DFT results

Within r²SCAN+rVV10, amorphous Ge50Sb15Sn5Te30 (remark: a learned potential made the glass; this method failed its lab check; its conductivities tend to be low) is found to have a k_AF (T = 600 K) of 0.185 W/(m K).
Within r²SCAN+rVV10, melt-quenched amorphous silicon zirconium oxynitride (Zr/(Si+Zr) = 0.08, N/(N+O) = 0.17) (remark: a learned potential made the glass; this method failed its lab check; its conductivities tend to be low) is found to have a k_AF (T = 600 K) of 1.15 W/(m K).
a-Fe0.64B0.19Al0.17 was studied in r2SCAN meta-GGA (remark: a learned potential made the glass), where its mass density ρ_m equals 6.40 g cm⁻³.
Within HSE06 hybrid DFT, substitutional N on the O site in melt-quenched amorphous O-In-Ga-Zn (14.3 at.% In, 14.3 at.% Ga and 14.3 at.% Zn, balance O) (remark: this method missed its lab check; a learned potential made the glass; often inside a band) is found to have a standard deviation of the vertical 0 → -1 trap level above the valence band edge, taken over sites of 0.44 eV.
amorphous In95Ga5 oxide was studied in r²SCAN+rVV10 (remark: a learned potential made the glass), where its dens. equals 6.728 g cm⁻³, its Young's modulus (Y) equals 103.378 GPa, its average cation coordination number equals 5.500, its mean bond distance equals 2.147 angstrom and its ΔE_f equals -1.776 eV per atom.
melt-quenched amorphous silicon-nitrogen-hydrogen (60 at.% Si, 13 at.% N and 27 at.% H, ρ = 1.966 g/cm³) was studied in r²SCAN+rVV10 (remark: a learned potential made the glass; this method failed its lab check; its conductivities tend to be low), where its thermal conductivity (Allen-Feldman, 300 K) equals 0.521 W/(m K) and its thermal diffusivity (300 K) equals 0.317 mm²/s.
melt-quenched amorphous Ta0.61Zr0.39O2.3 was studied in r²SCAN+rVV10 (remark: a learned potential made the glass; this method failed its lab check; its conductivities tend to be low), where its k_AF (T = 600 K) equals 0.913 W/(m K).
amorphous Ge34Sb19Te47 was studied in r²SCAN+rVV10 (remark: a learned potential made the glass), where its mass density ρ_m equals 5.65 g cm⁻³.